bixbyite indium oxide (Ia-3, cubic), Ir on the In site, charge +3, spin 3/2, on the In site with 6 O at a mean 2.18 Å, about S6 symmetry, nucleus: In with 6 O at 2.12 to 2.29 Å, 6.11 Å from the atom with the most spin, mean of 6 alike
functional: DFT-HSE06
remark: the isotropic part lacks core polarization
A(¹¹⁵In) principal value (smallest in magnitude): -2.66 MHz
intermediate-magnitude principal value of the ¹¹⁵In hyperfine tensor: -3.05 MHz
principal ¹¹⁵In hyperfine coupling constant of largest magnitude: -3.14 MHz